Simulation summary

According to DFT (PBEsol), cubic MgCdCr₄Se₈ (space group No. 216) (spins ferromagnetic) has a volume per atom of 21.5 Å³/atom.